At the hybrid DFT (HSE06) level, Cs2NaRhCl6 (Fm-3m) shows a theoretical E$_{g}$^dir of 3.04 eV and a theoretical E$_{gap}$ with SO coupling of 2.97 eV. At the r2SCAN+rVV10 level, MgMn$_{3}$Se$_{4}$ (#31) shows a largest spin magnetic moment in an atom-centered sphere of 4.26 Bohr magnetons and an energy change from the most favourable altermagnetic order to the most favourable competing order of -1.5 meV per magnetic atom. According to r2SCAN+U, In$_{3}$CrO$_{6}$ (#14) has an average spin moment per Cr atom including induced moments of 3 Bohr magnetons. At the DFT (r2SCAN) level, CaMg8Al4 (I4/mmm) shows a maximum ρλ over the transport axes of 20.2 ×10⁻¹⁶ Ω m². At the DFT (r2SCAN) level, TiMo$_{3}$As$_{4}$ (#6) shows a density of states at the Fermi level of 0.61 per eV per atom. According to DFT (r2SCAN), HP-LaPtSn has a heat of formation of -1.2 eV atom⁻¹. At the DFT (r2SCAN) level, NpRh$_{3}$Zn$_{2}$ (#164) shows a maximum ρλ over the transport axes of 19.0 ×10⁻¹⁶ Ω m² and a current spin polarization of -12 %. According to hybrid DFT (HSE06), Zr$_{3}$NiGe$_{3}$ (#12) has a theoretical bandgap energy of 0.0 eV. According to DFT (r2SCAN), Ba3Cu2 (P-3m1) has a bulk elastic modulus of 19 GPa. At the r2SCAN shifted to the HSE06 gap with spin–orbit coupling level, AlPoCl (Pnnm) shows a refractive index extrapolated to infinite wavelength of 2.40, an optical permittivity ε$_{opt}$ of 5.78, a real part of the complex refractive index at 589 nm of 2.64, a zero-frequency electronic birefringence Δn(0) of 0.350, a birefringence at a wavelength of 589 nm of 0.588 and an optical absorption edge at 1 μm⁻¹ (direct transitions only) of 2.46 eV. According to DFT (r2SCAN), V$_{5}$Al$_{4}$ (#139) has a d ln μ/d ln V of the magnetic moment μ of 9.54 and a B of 129 GPa. According to DFT (r2SCAN), RhAuSn4 (Pbam) has a volume-specific absorption cross-section σ$_{abs}$/V of a small sphere in H₂O (400–700 nm) of 11 μm²/μm³ and a volume-specific absorption cross-section σ$_{abs}$/V of a small sphere in H₂O (700–1350 nm) of 3.6 μm²/μm³.